Formula, Case, Functional, Remark, "TS energy shift, covered minus clean surface, gas-referenced [eV]"
HCOOH* → HCOO* + H* on Ru(0001) precovered with 1.3 cod nm⁻², "1.59 nm² cell, cod: 1,5-cyclooctadiene", r2SCAN+rVV10//rev-vdW-DF2, the same calculation in rev-vdW-DF2 missed its lab check on clean surfaces' barriers; the clean surface's cell may differ in width, 0.00